DFT results

Compound & Space group & Case & Method & Remark & Result \\
\hline
kesterite-type CZTS & - & point defect Ir$_{\mathrm{Sn}}$, 1 out of 4 & HSE & doubtful & net spin moment of the cell 1 μB; largest spin moment on one atom 0.584 μB \\
ZnCa$_2$BaSe$_4$ & No. 63 & point defect Lu$_{\mathrm{Ba}}$, with 25% lutetium & SCAN+rVV10 & doubtful & net spin moment of the cell 0.185 μB; largest spin moment on one atom 0.016 μB \\
silver aluminum telluride & No. 122 & point defect W$_{\mathrm{Al}}$, 1 out of 8 & r²SCAN & - & net spin moment of the cell 1 μB; largest spin moment on one atom 0.689 μB \\
InSbCl$_6$ & No. 149 & neutral point defect Sb$_{\mathrm{i}}$, 24-site supercell & DFT-LDA & doubtful & net spin moment of the cell 0.333 μB; largest spin moment on one atom 0.121 μB \\
Hf3PtS8 & C2/m & As substituting for S (site 3 of 4), 1 in 24 & GGA-PBEsol & - & net spin moment of the cell 1 μB; largest spin moment on one atom 0.539 μB \\
In5Al2As7 & I-4m2 & Cd substituting for In (site 3 of 3), 1 in 10 & r²SCAN & doubtful: the moment doesn't fit the electron count, so bands are partly filled on this k-mesh & net spin moment of the cell 0.524 μB; largest spin moment on one atom 0.067 μB \\
B2 RhAl & Pm-3m & Mo substituting for Al, 1 in 16 & WC & doubtful & net spin moment of the cell 2.004 μB \\
FeIr3 & Pm-3m & Mg substituting for Fe, 1 in 8 & HSE & doubtful & net spin moment of the cell 28.88 μB \\
CdZn2O3 & Cc & neutral Cd vacancy, 36-atom cell & GGA-PBEsol & doubtful: the moment doesn't fit the electron count, so bands are partly filled on this k-mesh & net spin moment of the cell 1.661 μB; largest spin moment on one atom 0.197 μB \\
copper(II) orthovanadate & No. 2 & point defect Hf$_{\mathrm{V}}$, 1 out of 4 & PBEsol+U & doubtful: the moment doesn't fit the electron count, so bands are partly filled on this k-mesh & net spin moment of the cell 4.066 μB; largest spin moment on one atom 0.694 μB \\
normal spinel magnesium aluminate & - & point defect Ni$_{\mathrm{Mg}}$, 1 out of 8 & TASK & - & net spin moment of the cell 1.999 μB; largest spin moment on one atom 1.671 μB \\
K$_2$HN$_3$C$_3$O$_3$ & No. 63 & point defect As$_{\mathrm{C}}$ (site 2 of 2), 1 out of 6 & WC & - & net spin moment of the cell 1 μB; largest spin moment on one atom 0.211 μB \\
anti-B-sesquioxide-type Mg3N2 & C2/m & neutral N vacancy (site 2 of 3), 45-atom cell & r²SCAN & - & net spin moment of the cell 1 μB; largest spin moment on one atom 0.069 μB \\
Ga$_3$InS$_4$ & No. 160 & point defect Sn$_{\mathrm{Ga}}$ (site 1 of 3), 1 out of 12 & PBEsol+D3 & doubtful: the moment doesn't fit the electron count, so bands are partly filled on this k-mesh & net spin moment of the cell 0.697 μB; largest spin moment on one atom 0.142 μB \\
MgLa2ZrO6 & P21/c & Ba substituting for La, 1 in 8 & r²SCAN & - & net spin moment of the cell 1 μB; largest spin moment on one atom 0.256 μB \\
strontium orthostannate & No. 138 & point defect Mn$_{\mathrm{Sn}}$, 1 out of 4 & WC & - & net spin moment of the cell 3 μB; largest spin moment on one atom 2.688 μB \\